Simulation summary

Within DFT (r2SCAN), L21 ScNi$_{2}$In (111) (terminated by Ni over In) is found to have an E$_{vac}$ − E$_{F}$ of 4.3 eV.

Within DFT (r2SCAN), the (10-12) surface of Ti3CrC2As2 (P3m1) (ending in Cr over TiAs) is found to have an E$_{vac}$ − E$_{F}$ of 4.1 eV.